(101) lanthanum yttriate surface (space group Ibca, No. 73) / r2SCAN meta-GGA / surface energy 1.1 J/m²
Mn$_4$Co$_4$BeAl$_5$ (space group Cmmm, No. 65) / r2SCAN meta-GGA / volume 12 Å³ per atom